Simulation summary

Within PBEsol ΔSCF on r2SCAN+rVV10 geometries, a surface Ti atom (bonded to 8 Si, and to F of the adsorbate; 0.1 Å above the adsorbate-free surface's top heavy atom) beside reacted CF2 (split into CF (on Si and Ti) and F (on Ti)) on TiSi2(001) (Strukturbericht C54, clean surface) (coverage 0.64 per nm²) (remark: its lab check passed, but had no case like this; the thin slab distorts; the surface is metastable, as it has a lower form; other products may be lower) is found to have a ΔBE(Ti 2p3/2) vs. the substrate peak of 1.13 eV.